Computed values

AuCV2 (R-3m) was studied in r2SCAN, where its electric field gradient (EFG) Vzz at gold nuclei equals -16.1 ×10²¹ V/m² and its quadrupole asymmetry parameter for gold equals 0.00.
Within r2SCAN, Sr8PtAu2N (P2/m) is found to have an electric field gradient (EFG) Vzz at gold nuclei of -1.73 ×10²¹ V/m², a quadrupole asymmetry parameter for gold of 0.18, an Au quadrupolar coupling constant CQ (absolute value) of 22.9 MHz and a frequency of the uppermost Au NQR line of 11.5 MHz.
CaLaPdAu (Amm2) was studied in r2SCAN, where its electric field gradient (EFG) Vzz at gold nuclei equals -9.72 ×10²¹ V/m², its quadrupole asymmetry parameter for gold equals 0.03, its Au quadrupolar coupling constant CQ (absolute value) equals 129 MHz and its frequency of the uppermost Au NQR line equals 64.3 MHz.
Tl2Ba3SrCu2HgO10 (I4mm) was studied in r²SCAN+U, where its electric field gradient (EFG) Vzz at mercury nuclei equals -79.0 ×10²¹ V/m² and its quadrupole asymmetry parameter for mercury equals 0.00.
Al9Ir2La (I41/amd) was studied in r2SCAN, where its electric field gradient (EFG) Vzz at iridium nuclei equals 11.8 ×10²¹ V/m² and its quadrupole asymmetry parameter for iridium equals 0.72.
Li4Pt (I4/m) was studied in r2SCAN, where its electric field gradient (EFG) Vzz at platinum nuclei equals 2.64 ×10²¹ V/m² and its quadrupole asymmetry parameter for platinum equals 0.00.
Within r2SCAN, La3Pt6Zn2 (Im-3m) is found to have an electric field gradient (EFG) Vzz at platinum nuclei of 36.7 ×10²¹ V/m² and a quadrupole asymmetry parameter for platinum of 0.15.
Within r2SCAN, AuCaIn5 (P4/mmm) is found to have an electric field gradient (EFG) Vzz at gold nuclei of 2.75 ×10²¹ V/m² and a quadrupole asymmetry parameter for gold of 0.00.
AuLa2Sn (Amm2) was studied in r2SCAN, where its electric field gradient (EFG) Vzz at gold nuclei equals 14.0 ×10²¹ V/m², its quadrupole asymmetry parameter for gold equals 0.48, its Au quadrupolar coupling constant CQ (absolute value) equals 185 MHz and its frequency of the uppermost Au NQR line equals 95.9 MHz.
Within r2SCAN, IrPtGe6S2 (P-1) is found to have an electric field gradient (EFG) Vzz at iridium nuclei of 17.7 ×10²¹ V/m², a quadrupole asymmetry parameter for iridium of 0.32, an Ir quadrupolar coupling constant CQ (absolute value) of 349 MHz and a frequency of the uppermost Ir NQR line of 177 MHz.
Within r2SCAN, IrMgY4 (F-43m) is found to have an electric field gradient (EFG) Vzz at iridium nuclei of 29.1 ×10²¹ V/m² and a quadrupole asymmetry parameter for iridium of 0.00.
Within r2SCAN, AuLa2Pt3Zn4 (P-4m2) is found to have an electric field gradient (EFG) Vzz at gold nuclei of 12.2 ×10²¹ V/m² and a quadrupole asymmetry parameter for gold of 0.00.
Mo2NiPt8 (C2/m) was studied in r2SCAN, where its electric field gradient (EFG) Vzz at molybdenum nuclei equals 1.22 ×10²¹ V/m², its quadrupole asymmetry parameter for molybdenum equals 0.58, its Mo quadrupolar coupling constant CQ (absolute value) equals 0.647 MHz and its frequency of the uppermost Mo NQR line equals 0.184 MHz.
Within r2SCAN, Ca4Pt2In5 (P2/m) is found to have an electric field gradient (EFG) Vzz at platinum nuclei of 26.3 ×10²¹ V/m² and a quadrupole asymmetry parameter for platinum of 0.51.
CsIrO6Po (Imma) was studied in r2SCAN, where its electric field gradient (EFG) Vzz at iridium nuclei equals -6.91 ×10²¹ V/m² and its quadrupole asymmetry parameter for iridium equals 0.71.
PtYZn (Cmcm) was studied in r2SCAN, where its electric field gradient (EFG) Vzz at platinum nuclei equals 10.2 ×10²¹ V/m² and its quadrupole asymmetry parameter for platinum equals 0.34.
Within r2SCAN, Au2CaSc (P4/mmm) is found to have an electric field gradient (EFG) Vzz at gold nuclei of -5.35 ×10²¹ V/m², a quadrupole asymmetry parameter for gold of 0.00, an Au quadrupolar coupling constant CQ (absolute value) of 70.7 MHz and a frequency of the uppermost Au NQR line of 35.4 MHz.
Within r2SCAN, F6HgRb3 (P21/c) is found to have an electric field gradient (EFG) Vzz at mercury nuclei of -22.7 ×10²¹ V/m², a quadrupole asymmetry parameter for mercury of 0.18, a Hg quadrupolar coupling constant CQ (absolute value) of 212 MHz and a frequency of the uppermost Hg NQR line of 107 MHz.
Within r2SCAN, Au2MnSn (P4/mmm) is found to have an electric field gradient (EFG) Vzz at gold nuclei of -10.9 ×10²¹ V/m², a quadrupole asymmetry parameter for gold of 0.00, an Au quadrupolar coupling constant CQ (absolute value) of 144 MHz and a frequency of the uppermost Au NQR line of 72.0 MHz.
NiIr (R-3m) was studied in r2SCAN, where its electric field gradient (EFG) Vzz at iridium nuclei equals 5.01 ×10²¹ V/m², its quadrupole asymmetry parameter for iridium equals 0.00, its Ir quadrupolar coupling constant CQ (absolute value) equals 98.8 MHz and its frequency of the uppermost Ir NQR line equals 49.4 MHz.
Nb2PtAu (I4/mmm) was studied in r2SCAN, where its electric field gradient (EFG) Vzz at gold nuclei equals -13.2 ×10²¹ V/m², its quadrupole asymmetry parameter for gold equals 0.00, its Au quadrupolar coupling constant CQ (absolute value) equals 175 MHz and its frequency of the uppermost Au NQR line equals 87.3 MHz.
Within r2SCAN, PtRh5Zr6 (Immm) is found to have an electric field gradient (EFG) Vzz at platinum nuclei of 2.95 ×10²¹ V/m² and a quadrupole asymmetry parameter for platinum of 0.15.
B2Ir2Pt (I4/mmm) was studied in r2SCAN, where its electric field gradient (EFG) Vzz at iridium nuclei equals 3.35 ×10²¹ V/m², its quadrupole asymmetry parameter for iridium equals 0.00, its Ir quadrupolar coupling constant CQ (absolute value) equals 66.1 MHz, its frequency of the uppermost Ir NQR line equals 33.0 MHz, its electric field gradient (EFG) Vzz at platinum nuclei equals 3.23 ×10²¹ V/m² and its quadrupole asymmetry parameter for platinum equals 0.00.
Within r2SCAN, AlIr2Mo (P4/mmm) is found to have an electric field gradient (EFG) Vzz at iridium nuclei of 11.8 ×10²¹ V/m², a quadrupole asymmetry parameter for iridium of 0.00, an Ir quadrupolar coupling constant CQ (absolute value) of 232 MHz and a frequency of the uppermost Ir NQR line of 116 MHz.